First-principles data

[r²SCAN] MnAl3 (I4/mmm), (213) surface: surface energy σ = 1.21 J m⁻²
[r²SCAN] Sr2MnRuO6 (strontium manganese ruthenium oxide) (I4/m), (103) facet: surface energy σ = 1.23 J m⁻²
[r²SCAN] CuBe2GaSe4 (copper beryllium gallium selenide) (I-4), (102) facet: surface energy σ = 0.49 J m⁻²
[r²SCAN] ScCu2P2 (P-3m1), (0001) surface: surface energy σ = 0.80 J m⁻²
[r2SCAN+U] AgFeMo2O8 (silver iron molybdenum oxide) (P2/c), (210) facet: surface energy σ = 0.53 J m⁻²
[GGA-PBEsol] Ca3LaGe2 (calcium lanthanum germanide) (Pmc2_1), (001) facet: surface energy σ = 0.78 J m⁻²
[r²SCAN] defect chalcopyrite CdAl2Te4, (110) facet (remark: may be polar): surface energy σ = 0.48 J m⁻²
[r²SCAN] Ba2InTaO6 (Fm-3m), (110) surface: surface energy σ = 1.44 J m⁻²
[r2SCAN+rVV10] Ag2CdSiTeS3 (Cm), (001) surface: surface energy σ = 0.43 J m⁻²
[r2SCAN+rVV10] Zr3N2 (zirconium nitride) (R-3c), (10-10) facet: surface energy σ = 2.56 J m⁻²
[r²SCAN] Mg2ZnSeS2 (Cmc2_1), (010) facet: surface energy σ = 0.54 J m⁻²
[r2SCAN+rVV10] BiSn3Te4 (bismuth tin telluride) (R-3m), (10-17) facet: surface energy σ = 0.23 J m⁻²